| crystal | space group | case | theory | remark | result |
|---|---|---|---|---|---|
| cuprite-type Ag₂O | - | - | HSE06+SOC | - | intrinsic thermopower at 600 K -305 μV/K; intrinsic thermopower at 900 K -250 μV/K |
| Ca₂Mo₃O₈ | P1̄ | - | r2SCAN+U | - | rms vibrational amplitude of O in the a direction at 298 K 0.085 Å; b-axis RMS displacement of O at 298 K 0.082 Å; rms thermal displacement of O atoms parallel to c at 298 K 0.085 Å |
| K₅AuO₂I₂ | Pbam | - | r2SCAN+rVV10 | - | F_vib including zero-point energy at 50 K 27 meV/atom; F_vib including zero-point energy at 100 K 21 meV/atom; F_vib including zero-point energy at 200 K -4 meV/atom; F_vib including zero-point energy at 298 K -41 meV/atom; F_vib including zero-point energy at 600 K -194 meV/atom; F_vib including zero-point energy at 1000 K -457 meV/atom |
| LaFeGe₃ | I4mm | - | DFT-r2SCAN | - | rms vibrational amplitude of lanthanum along a single axis at T = 0 K 0.036 Å; rms vibrational amplitude of iron along a single axis at T = 0 K 0.040 Å; rms vibrational amplitude of germanium along a single axis at T = 0 K 0.043 Å |
| Gd3AlO6 | Cmc21 | - | DFT-r2SCAN | - | specific heat at constant volume at 298 K 0.327 J/(g K) |
| Na₂Pd₃O₄ | Immm | 300 K | DFT-r2SCAN | - | median heat-carrier MFP 44 nm; median phonon group velocity (heat-carrying modes) 3.0 km s⁻¹; median heat-carrier lifetime 13 ps |
| Ca2InTaO6 | P21/c | - | DFT-r2SCAN | - | max. phonon frequency 795 cm-1; mean phonon frequency 329 cm-1; Debye temperature θD from the average phonon frequency 631 K; widest phononic band gap 89 cm-1; zero-point vibrational energy (ZPVE) 61.2 meV/atom; specific heat at constant volume at 298 K 0.420 J/(g K) |
| HfTe₅ | Cmcm | - | r2SCAN+SOC | The undoped crystal's own electrons and holes change the coefficient by 10 μV/K or more up to 10¹⁹ per cm³ at 300 K, up to 10²⁰ at 600 K and up to 10²⁰ at 900 K, and the second set's often at heavier doping and lower temperature too. Those values, of which some even have their sign reversed, hang on the gap, and on giving electrons and holes the same relaxation time. r2SCAN can close a real gap. HSE06 gives these bands a gap of 0.06 eV | a-axis electrical conductivity per relaxation time σ/τ of the undoped material at room temperature 4.5 ×10¹⁸ per Ω m s; a-axis electrical conductivity per relaxation time σ/τ of the undoped material at 600 K 16 ×10¹⁸ per Ω m s; a-axis electrical conductivity per relaxation time σ/τ of the undoped material at 900 K 33 ×10¹⁸ per Ω m s; undoped conductivity σ along lattice vector b divided by scattering time τ at room temperature 0.089 ×10¹⁸ per Ω m s; undoped conductivity σ along lattice vector b divided by scattering time τ at 600 K 0.33 ×10¹⁸ per Ω m s; undoped conductivity σ along lattice vector b divided by scattering time τ at 900 K 0.68 ×10¹⁸ per Ω m s |